First-principles data

Within r2SCAN+rVV10, orthorhombic Sr<sub>3</sub>CaSe<sub>4</sub> (Cmmm) (300 K) is found to have a frequency below which heat is carried (50%) of 62 cm-1 and a frequency below which heat is carried (90%) of 116 cm-1. hexagonal Ce<sub>3</sub>AgSiS<sub>7</sub> (P6<sub>3</sub>) (600 K) was studied in r²SCAN, where its frequency below which heat is carried (50%) equals 42 cm-1 and its frequency below which heat is carried (90%) equals 94 cm-1. Within r2SCAN+rVV10, orthorhombic SrGa<sub>2</sub>Te<sub>2</sub>Se<sub>2</sub> (Cccm) (300 K) is found to have a frequency below which heat is carried (50%) of 37 cm-1 and a frequency below which heat is carried (90%) of 103 cm-1. Within r²SCAN, monoclinic Sc<sub>2</sub>O<sub>2</sub>(SeO<sub>3</sub>) (P2<sub>1</sub>/c) (300 K) is found to have a frequency below which heat is carried (50%) of 58 cm-1 and a frequency below which heat is carried (90%) of 219 cm-1.